Simulation summary

Compound	Symmetry	System	Theory	Remark	Result
VSi2	P6222	free-standing 1.13 nm thick (10-10) film, 17 atomic layers, both faces Si-terminated and cut 0.64 Å above the next Si layer	PBEsol on rescaled r2SCAN geometries	not checked against measurements	energy ΔE above the bulk crystal at T = 0 K with diamond-phase Si as the reservoir for atoms in excess of stoichiometry 0.292 eV per atom; E_excess/A_nominal at 0 K (surplus atoms vs. diamond Si) 2.13 J m-2
Co	Fm-3m	free-standing 0.83 nm diameter [111] nanowire, 31 atoms per repeat	r2SCAN on rescaled PBEsol geometries	not checked against measurements	energy ΔE above the bulk crystalline phase (T = 0 K) 0.926 eV per atom; energy relative to bulk, normalised to the nominal surface area (T = 0 K) 2.87 J m-2
Pd2Al3	P-3m1	free-standing 0.44 nm diameter [0001] nanowire, 5 atoms per repeat, as Al3Pd2	DFT-r2SCAN	not checked against measurements	energy ΔE above the bulk crystalline phase (T = 0 K) 1.485 eV per atom; energy relative to bulk, normalised to the nominal surface area (T = 0 K) 1.66 J m-2
HfSi2	Cmcm	free-standing 1.89 nm thick (110) film, 32 atomic layers, both faces Si-terminated and cut 0.38 Å above the next Si layer	RPBE on rescaled r2SCAN geometries	not checked against measurements	energy ΔE above the bulk crystal at T = 0 K with diamond-phase Si as the reservoir for atoms in excess of stoichiometry 0.150 eV per atom; E_excess/A_nominal at 0 K (surplus atoms vs. diamond Si) 1.38 J m-2